Computed values

Ag2In4Sn [No. 107] / SevenNet-0 (machine-learned potential) / E_f: -0.01 eV per atom
CoNi4Pd5 [No. 187] / PET-OMat-S (machine-learned potential) / E_f: 0.08 eV per atom
MgSe3Zn2 [No. 156] / revPBE (remark: doubtful: it includes the strain energy of another functional's geometry) / E_f: -0.84 eV per atom
FeMnPd6 [No. 123] / PBE / E_f: -0.17 eV per atom
CsSSeTi [No. 25] / PBE (remark: doubtful: it includes the strain energy of another functional's geometry) / E_f: -1.01 eV per atom
Hg2WO4 [C2/c] / rev-vdW-DF2 / E_f: -1.46 eV per atom; vs experiment: Hg2WO4 (phase not stated): formation enthalpy = -958 kJ/mol (298 K)
Mn3Sn [No. 194], FM state / PBEsol / E_f: 0.12 eV per atom
O6Pb2TaTi [No. 123] / rev-vdW-DF2 / E_f: -2.42 eV per atom
AuPdSn8 [No. 21] / r2SCAN / E_f: -0.06 eV per atom
CaO2STi [No. 123] / r2SCAN (remark: doubtful: it includes the strain energy of another functional's geometry) / E_f: -2.72 eV per atom
N6Sc5Y [No. 12] / r2SCAN+rVV10 (remark: doubtful: it includes the strain energy of another functional's geometry) / E_f: -2.23 eV per atom
GeSi3C6 [R3m] / SevenNet-0 (machine-learned potential) (remark: doubtful: it includes the strain energy of another functional's geometry) / E_f: 0.68 eV per atom
Pd2ScSn2Ta [No. 160] / PBEsol (remark: doubtful: it includes the strain energy of another functional's geometry) / E_f: -0.60 eV per atom
HfSi4C5 [P3m1] / r2SCAN / E_f: -0.23 eV per atom
OSn [No. 64] / r2SCAN (remark: doubtful: it includes the strain energy of another functional's geometry) / E_f: -1.27 eV per atom; vs experiment: OSn (P4/nmm): formation enthalpy = -68.4 kcal/mol (single crystal, 298 K)
Al2HfO6Pb [No. 164] / WC (remark: doubtful: it includes the strain energy of another functional's geometry) / E_f: -2.59 eV per atom
Bi2TiAlO6 [P4/mmm] / vdW-DF-cx / E_f: -2.33 eV per atom
W2MoGe3Si3 [I4mm] / PBEsol / E_f: -0.28 eV per atom
TiNbN2 [I41/amd] / LAK (remark: doubtful: it includes the strain energy of another functional's geometry) / E_f: -1.44 eV per atom
MgO6Sc2Sn [No. 44] / r2SCAN / E_f: -2.93 eV per atom
MgMn2Ni4Si [No. 166] / optB88-vdW (remark: doubtful: it includes the strain energy of another functional's geometry) / E_f: -0.21 eV per atom
AlFeO3 [No. 155] / r2SCAN / E_f: -2.45 eV per atom
H2NbSc [No. 47] / PBE / E_f: -0.31 eV per atom
NbP3Ta2 [No. 174] / PET-OMat-S (machine-learned potential) / E_f: -0.35 eV per atom